Calculated properties

Formula	Space group	Case	Theory	Remark	Result
gas-phase dissociative electron attachment e⁻ + RhCp(N2) → RhCp⁻ + N2	-	-	r2SCAN-D4//ωB97X-D3(BJ)	not checked against measurements; a ground state's spin is unsure	thermodynamic energy threshold E_thr at 0 K 0.43 eV
Si	Fd-3m	interstitial K at the Frank partial of interstitial type, Burgers vector 1/3⟨111⟩, line along ⟨110⟩, fault plane (111), core structure: 5/7 ring, with every atom fourfold, one defect per 15.4 Å of line	dielectric-dependent r2SCAN hybrid on r2SCAN geometries	the same calculation in r2SCAN missed its lab check	defect–dislocation interaction energy at E_F = E_g/2 above the VBM, attraction counted as positive, charge 0 at the core and +1 in bulk 2.98 eV
step Rh(CH2CHCH2)* + H* → Rh* + CH3CHCH2* on the Al/Rh-terminated RhAl(110) surface	-	-	r2SCAN+rVV10//rev-vdW-DF2	this method puts whole depositions too far uphill	energy of reaction with all species adsorbed separately 0.50 eV
bixbyite In2O3	Ia-3	Al on In's site next to N on O's site, in its lowest form at each charge	hybrid DFT (HSE06)	the supercell may bias an open shell's anisotropy; not checked against measurements	lowest principal elastic dipole moment at charge +2 and E_F = E_v (positive sign: defect expands the lattice) -7.6 eV; elastic dipole P_mid (intermediate eigenvalue, positive for outward expansion of the crystal), charge +2, E_F = VBM -3.1 eV; largest principal elastic dipole component, q = +2, Fermi level referenced to and set at the VBM (positive sign for lattice dilation) 5.3 eV
α-cristobalite SiO2(101) with 4.9 single silanols per nm²	-	etch step (*O)3ZrF + HF(g) + H2O(g) → (*O)2ZrF2···*OH + H2O(g) (HF adding across the Zr-O back bond, with H2O as the proton's relay; Zr in place of the reacting Si atom), 1.63 nm² cell	HSE06-D3(BJ)//r2SCAN+rVV10	r2SCAN+rVV10 missed its lab check on barriers; a better way to the gas may need less; a lower path may exist; no saddle was found	largest forward energy span between any two states of the reaction profile, including desorption 0.81 eV
Ru	P63/mmc	free-standing 0.8 nm diameter [0001] nanowire, 16 atoms per repeat	PBEsol on rescaled r2SCAN geometries	not checked against measurements	energy per atom relative to the bulk crystal at 0 K 1.601 eV per atom; excess energy per unit nominal surface area at 0 K 3.85 J m⁻²
neutral Pd atom interacting with a neutral Sb atom in vacuum	-	lowest electronic state found, head-on collision, vs. center-of-mass energy	scalar-relativistic LDA	not checked against measurements	apsis of the collision at 1000 eV 0.714 Å; apsis of the collision at 3000 eV 0.516 Å
zinc-blende GaP	F-43m	Zr on Ga's site, charge +1, no free-carrier scattering, 1e20 defects/cm³	PBEsol (partly with r2SCAN force constants) + T-matrix and Boltzmann transport	the same calculation in r2SCAN missed its lab check on dopants that give free carriers; the defect's scattering is probably a little low; from a small supercell, whose images affect the defect strongly	κ_L at 200 K 47.4 W m⁻¹ K⁻¹; κ_L at 400 K 26.5 W m⁻¹ K⁻¹; κ_L at 600 K 19.0 W m⁻¹ K⁻¹
RbAu5	P6/mmm	r2SCAN structure	HSE06 + Boltzmann transport with a constant relaxation time	the same calculation in r2SCAN missed its lab check on Hall coefficients for a constant mean free path; a component's sign depends on the scattering that is assumed	normal Hall coefficient at 295 K (low field along a, negative for n-type conduction) 0.506 ×10⁻¹⁰ m³/C; low-field ordinary R_H (295 K, H ∥ c) -2.61 ×10⁻¹⁰ m³/C; directional mean of the ordinary Hall coefficient for ω_cτ ≪ 1 at 295 K (R_H < 0 for electrons) -0.532 ×10⁻¹⁰ m³/C
Ca-doped BaZrO3 perovskite (4 Ca replacing Ba per 8 f.u.)	-	one special quasirandom structure relaxed to zero stress, space group Pm, pseudocubic a ≤ b ≤ c	DFT-LDA	not checked against measurements; the perovskite cell's tilts and polarity may come from its cation order	mean octahedron–anion–octahedron bond angle 154.1 deg; maximum lattice angle deviation from 90° 0.1 deg
Zr at the coincidence interface of Cu(111) with Si-terminated 3C-SiC(111)	-	one solute atom per 0.72 nm², matched at 13:9 surface cells, rotated by 13.9°, SiC strained by -1.4% and -1.4%	DFT (PBEsol)	the same calculation in r2SCAN missed its lab check; an idealized interface, with no sites tried inside the SiC; the conductor would break within itself first; includes a transfer of charge that parted faces wouldn't have	Rice-Wang embrittlement energy per solute atom, signed negative for embrittlers and positive for cohesion enhancers, solute ending up on the SiC fracture surface 0.31 eV
scission of CH3C(CH2)NC(CH3)NCCH3* into CH3CNC(CH3)NC(CH2)CH2* and H* on the (100) face of the δ phase of Ni2Si terminated by Ni (axes b < a < c)	-	-	r2SCAN+rVV10//rev-vdW-DF2	the same calculation in rev-vdW-DF2 missed its lab check	E_a from the adsorbed reactant 0.93 eV